CdHg2Zn2S5 (space group R3m, #160), at 8 gigapascals by hybrid DFT (HSE06) → lattice constant a 3.870 angstrom, c-axis length 48.86 angstrom, crystal density 6.325 g/cc, mean nearest-neighbour distance 2.361 angstrom, shortest Hg–X distance (X in the first shell) 2.431 angstrom, maximum distance from Hg to its first-shell neighbors 2.471 angstrom
SrPO3 (space group I4/mmm, #139) by DFT (r2SCAN) → cell volume per atom 11 Å3/atom
TiFePtZn (space group F-43m) by DFT-PBEsol → cell volume per atom 13 Å3/atom
Cu2SnTe3 (space group Imm2) by DFT (r2SCAN) → DOS within ~0.2 eV of EF 0.093 states/eV per atom
Mg5Zn (space group Amm2, #38) by r2SCAN+SOC → E_f 0.0 eV per atom
C3H5P3O8 (space group Cmc21, #36) by DFT (LDA) (remark: doubtful: it includes the strain energy of another functional's geometry) → E_f -1.3 eV per atom
CsRbBr2I4 (space group R-3m, #166) by DFT-PBEsol → reciprocal of the direction-averaged inverse hole effective mass 1.576 m₀, Hill shear modulus 3.64 GPa, Young's modulus E in the Hill approximation 9.61 GPa, elastic stiffness coefficient c11 16.71 GPa, elastic stiffness coefficient c12 7.93 GPa
Pb3Se2Te (space group P31m, #157) by DFT (r2SCAN) → E_f -0.5 eV per atom
ordered Mg0.25Cd0.75Te (space group P-4m2, #115) by hybrid DFT (HSE06) → calculated Eg 2.0 eV
Ca2Y2O4IBr (space group P4mm, #99) by DFT-PBEsol → cell volume per atom 20 Å3/atom
ordered LaP0.2As0.8 (space group Immm, #71) by hybrid DFT (HSE06) (remark: doubtful: the gap is so narrow that the bands may be crossed or inverted) → calculated Eg 0.0 eV
Cd4Hg3S2Se5 (space group R3m) by DFT (r2SCAN) → DOS within ~0.4 eV of EF 0.338 states/eV per atom